DFT results

Task: estimate the r2SCAN with HSE06 band edges result for interstitial hydrogen in La3NOS2 [C2/m] (defect formation energy minimized over growth conditions).
Answer: formation energy with the Fermi level at midgap 0.03 eV

Q: What does HSE06 give for the La2O2Pt (1 0 1) surface [I4/mmm] (La termination above O, from the bulk band edges)?
A: The E_vac − E_VBM is 2.7 eV.